Computed values

O2* → 2 O* on acac-precovered Rh(111) (1.3 acac/nm²), 1.57 nm² cell, acac: acetylacetonate by rev-vdW-DF2 -> transition-state O–O bond length for the bond being broken 1.67 Å, imaginary frequency of the transition state (magnitude, rigid slab) 398 cm-1, net adsorbate charge at the transition state from Bader analysis -0.93 e, zero-point energy correction to the forward activation energy -0.03 eV
reaction O2* → 2 O* on Si-terminated MnP-type RhSi(011) (axes b < a < c) by rev-vdW-DF2 (remark: it probably has a faster way to split) -> transition-state O–O bond length for the bond being broken 1.63 Å, imaginary frequency of the transition state (magnitude, rigid slab) 332 cm-1, net adsorbate charge at the transition state from Bader analysis -1.69 e, zero-point energy correction to the forward activation energy -0.02 eV
O2(ads) → 2 O(ads) on Ni(111) by rev-vdW-DF2 (remark: it probably has a faster way to split) -> transition-state O–O bond length for the bond being broken 1.51 Å, imaginary frequency of the transition state (magnitude, rigid slab) 7 cm-1, net adsorbate charge at the transition state from Bader analysis -0.93 e, zero-point energy correction to the forward activation energy -0.02 eV
O2_ad → 2 O_ad step on the Si-terminated IrSi(011) slab (bulk cell with b < a < c) by rev-vdW-DF2 (remark: it probably has a faster way to split) -> transition-state O–O bond length for the bond being broken 1.65 Å, imaginary frequency of the transition state (magnitude, rigid slab) 387 cm-1, net adsorbate charge at the transition state from Bader analysis -1.70 e, zero-point energy correction to the forward activation energy -0.03 eV